{"formula": "calcium difluoride (CaF2)", "sg": "Fm-3m, #225", "case": "point defect Ge(Ca)", "xc": "HSE06", "nearest-neighbour Ge–F distance, charge state +2 [Å]": 1.78, "Δr(Ge) from the lattice site, q = +2 [Å]": 0.42, "nearest-neighbour Ge–F distance, charge state -1 [Å]": 2.20, "Δr(Ge) from the lattice site, q = -1 [Å]": 0.78, "nearest-neighbour Ge–F distance, charge state -2 [Å]": 2.33, "Δr(Ge) from the lattice site, q = -2 [Å]": 0.57}
{"formula": "rutile magnesium difluoride", "case": "point defect Ge(Mg)", "xc": "DD-RSH-CAM", "nearest-neighbour Ge–F distance, charge state +2 [Å]": 1.77, "Δr(Ge) from the lattice site, q = +2 [Å]": 0.00, "nearest-neighbour Ge–F distance, charge state 0 [Å]": 2.16, "Δr(Ge) from the lattice site, q = 0 [Å]": 0.00, "nearest-neighbour Ge–F distance, charge state -1 [Å]": 2.21, "Δr(Ge) from the lattice site, q = -1 [Å]": 0.02}